Task: estimate the optB86b-vdW result for Li$_3$Te (Pm$\bar{3}$m) (remark: doubtful).
Answer: average electron speed at the Fermi level 7.491 10⁵ m/s

Q: What does HSE06 hybrid DFT give for CuMoV$_2$ (Fm$\bar{3}$m) (remark: doubtful)?
A: The average electron speed at the Fermi level is 2.795 10⁵ m/s.

Q: What does r2SCAN meta-GGA give for TiRhPtAu (Pmmm) (on the lattice of ZrRhPtAu)?
A: The average electron speed at the Fermi level is 2.523 10⁵ m/s.

Q: What does DFT (PBEsol) give for IrMoV$_2$ (Fm$\bar{3}$m) (remark: doubtful)?
A: The average electron speed at the Fermi level is 3.040 10⁵ m/s.

Q: What does SOGGA give for AlGa$_2$ (P4/mmm)?
A: The average electron speed at the Fermi level is 10.89 10⁵ m/s, the Drude ħω_p (rms average over x, y and z) is 10.96 eV, the bare in-plane plasma frequency ω$_p$,ab is 10.85 eV, the ħω_p,c is 11.17 eV, the ρ$_{0λ}$ averaged over transport directions is 5.910 10⁻¹⁶ Ω m² and the ρλ perpendicular to the c-axis is 5.951 10⁻¹⁶ Ω m².

Q: What does HISS give for RhPt (P4/mmm) (remark: doubtful)?
A: The average electron speed at the Fermi level is 4.855 10⁵ m/s.

Task: estimate the DFT-LDA result for Ga$_3$Rh (Pm$\bar{3}$m) (remark: doubtful).
Answer: average electron speed at the Fermi level 4.237 10⁵ m/s

Task: estimate the r2SCAN meta-GGA result for InAu$_2$Hf (Fm$\bar{3}$m) (remark: doubtful).
Answer: average electron speed at the Fermi level 8.440 10⁵ m/s

Q: What does HSE06 hybrid DFT give for TiGe (P4/mmm) (remark: doubtful)?
A: The average electron speed at the Fermi level is 4.938 10⁵ m/s.

Q: What does DFT (PBEsol) give for Ag$_2$InSb (Pmmm) (remark: doubtful)?
A: The average electron speed at the Fermi level is 8.361 10⁵ m/s.

Task: estimate the DFT-LDA result for Ti$_2$CS (R3m) (on the lattice of Hf2CS).
Answer: average electron speed at the Fermi level 2.812 10⁵ m/s

Task: estimate the SG4 result for α-IrV (Cmmm).
Answer: average electron speed at the Fermi level 2.733 10⁵ m/s

Task: estimate the WC result for LaBa$_3$ (P4/mmm).
Answer: average electron speed at the Fermi level 3.271 10⁵ m/s and C$_{13}$ 10.90 GPa

Task: estimate the HSE06 hybrid DFT result for Si$_2$Al (P4/mmm) (on the lattice of Ga2Al) (remark: doubtful).
Answer: average electron speed at the Fermi level 12.01 10⁵ m/s

Task: estimate the DFT (PBEsol) result for CaSn2Sb (P4/mmm) (-4.5% biaxial strain in the (001) plane, other dimensions held) (remark: doubtful).
Answer: average electron speed at the Fermi level 7.972 10⁵ m/s and E$_{strained}$ − E$_{unstrained}$ 48.00 meV/atom

Task: estimate the SCAN result for YAl$_3$ (Pm$\bar{3}$m) (on the lattice of Mg3Y) (remark: doubtful).
Answer: average electron speed at the Fermi level 5.745 10⁵ m/s